Calculated properties

CaLaAlO4 (I4mm, No. 107) was studied in PBEsol, where its PBEsol (∂P/∂T)_V at 300 K equals 5.77 MPa/K.
TlPbPS4 (Pnma, No. 62) was studied in r2SCAN+rVV10, where its heat of formation equals -0.55 eV/atom.
BaCdIn3 (I-4m2, No. 119) was studied in r²SCAN, where its ρ equals 6.70 g/cm³, its energy relative to competing phases equals -6 meV atom⁻¹, its energy of cohesion equals 2.55 eV/atom and its DOS at the Fermi level equals 0.31 per eV per atom.
LiSr2Sn3 (Pmmn) was studied in PBE, where its mean atomic volume equals 30.4 Å^3/atom.
Within r2SCAN+rVV10, Pb2SnCl6 (Pnma, No. 62) is found to have a net magnetic moment μ of 0.00 μ_B/atom.
Within r²SCAN, Ba2SiSe3F2 (Pnma) is found to have a heat of formation of -2.45 eV/atom.
Li2CuTaO4 (C2/c) was studied in r²SCAN, where its heat of formation equals -2.35 eV/atom.
CaCN2 (R-3m) was studied in r2SCAN+rVV10, averaged at 300 K, where its direction-averaged hole mass equals 1.03 mₑ.
Within r²SCAN, HoThSbO2 (P4/mmm) is found to have a heat of formation of -3.04 eV/atom.
Within r2SCAN with the coupling to phonons, Ba2Pd (R-3m, No. 166) is found to have an electronic heat capacity coefficient γ_el (r2SCAN functional) of 3.59 mJ/(mol K²).
Within PBEsol with the coupling to phonons, NaAgPb5 (P4/mmm) is found to have a γ of 9.35 mJ/(mol K²).
KBaBi (P63/mmc, No. 194) was studied in r2SCAN with spin-orbit coupling, where its spin splitting at the top of the valence band with the r2SCAN meta-GGA equals 0.000 meV, its valence-band-edge Rashba constant calculated with r²SCAN equals 0.00 eV Å, its r2SCAN spin splitting at the conduction band minimum equals 0.000 meV, its r²SCAN conduction-band-edge Rashba constant equals 0.00 eV Å and its valley splitting Δ_v of the valence band edge at the r²SCAN level equals 0.000 meV.
Within r2SCAN+D4, SiAsCl2 (C2/m) is found to have a net magnetic moment μ of 0.00 μ_B/atom.
Within HSE06, RbTlTiO3 (Cmcm, No. 63) is found to have a computed direct gap E_g^dir of 4.28 eV.
Within optB86b-vdW, LiSrN (P42/mmc, No. 131) is found to have a heat of formation of -0.63 eV/atom.
Within r²SCAN, NaTl4 (C2/m, No. 12) is found to have an energy relative to competing phases of 17 meV atom⁻¹ and a DOS at the Fermi level of 0.44 per eV per atom.
CuGe2P2 (P1, No. 1) was studied in r²SCAN, where its heat of formation equals -0.06 eV/atom.
Lu2Hf2TaAg3 (P4/mmm, No. 123) (wavelength: 633, thickness: 10) was studied in r²SCAN, where its chroma C* equals 11, its solar absorptance of a flat surface equals 37 %, its daylight transmittance at a film thickness of 10 nm equals 39 %, its energy width of the hyperbolic regime equals 0.00 eV and its variation of reflectance R with polarisation at 633 nm equals 12 points.
Na2CdSnS4 (P2/m) was studied in r2SCAN+rVV10, where its ρ equals 4.05 g/cm³, its energy relative to competing phases equals 17 meV atom⁻¹ and its energy of cohesion equals 3.39 eV/atom.
HfMnAs (Pnma) was studied in r²SCAN, where its maximum local magnetic moment equals 2.92 μB, its spontaneous magnetization equals 0.00 T, its spin polarization ratio at the Fermi energy (absolute value) equals 0.0 % and its E(lowest non-FM order) − E(FM) equals -14.6 meV per magnetic atom.
BaTiO3 (I-43m, No. 217) was studied in r²SCAN, where its heat of formation equals -3.40 eV/atom. In experiments on BaTiO3 (P4mm), the formation enthalpy is -394.8 kcal/mol, or -3.424 eV/atom.
BaCu2Zn3 (P6/mmm) was studied in r2SCAN, for the best-conducting or the mean polarisation, where its lowest plasmon energy (best-conducting or mean polarization) equals 10.36 eV.
BaHf(BO3)2 (R-3, No. 148) was studied in r2SCAN+rVV10, where its frequency of the softest optical mode at the Brillouin-zone center equals 72 cm-1 and its highest Γ-point phonon frequency including LO–TO splitting equals 1412 cm-1.
PtSO4 (P42/m, No. 84) was studied in HSE06, where its computed direct gap E_g^dir equals 4.39 eV.